DFT results

We ran a learned potential, Reuss's bound at 300 K, on a structure that the potential relaxed and DFT didn't on Ti5Ga3H (space group P63/mcm) and found that its Reuss-averaged bulk modulus BR at 300 K (ML potential) is 120.6 GPa.
We ran a learned potential, Reuss's bound at 300 K, on a structure that the potential relaxed and DFT didn't on cubic CeLuCo₄ (space group F-43m) and found that its Reuss-averaged bulk modulus BR at 300 K (ML potential) is 97.4 GPa.
When monoclinic LaB₂C₄ (space group Cc) is calculated with a learned potential, Reuss's bound at 300 K, on a structure that the potential relaxed and DFT didn't, the Reuss-averaged bulk modulus BR at 300 K (ML potential) is 132.4 GPa.
When orthorhombic MgRuB (space group Pnma) is calculated with a learned potential, Reuss's bound at 300 K, on a structure that the potential relaxed and DFT didn't, the Reuss-averaged bulk modulus BR at 300 K (ML potential) is 159.5 GPa.
When Cs2Nb3Sn5Br (space group R-3m) is calculated with a learned potential, Reuss's bound at 300 K, on a structure that the potential relaxed and DFT didn't, the Reuss-averaged bulk modulus BR at 300 K (ML potential) is 14.2 GPa.
We ran PET-OMAD, Reuss's bound at 300 K (on a structure that the potential relaxed and DFT didn't) on NaHgSb (space group F-43m) and found that its Reuss-averaged bulk modulus BR at 300 K (ML potential) is 32 GPa.
We ran a learned potential, Reuss's bound at 300 K, on a structure that the potential relaxed and DFT didn't on hexagonal Zr₅CSb₃ (space group P6₃/mcm) and found that its Reuss-averaged bulk modulus BR at 300 K (ML potential) is 127.5 GPa.
When orthorhombic Cu₅Te₂Br (space group Pnma) is calculated with a learned potential, Reuss's bound at 300 K, on a structure that the potential relaxed and DFT didn't, the Reuss-averaged bulk modulus BR at 300 K (ML potential) is 44 GPa.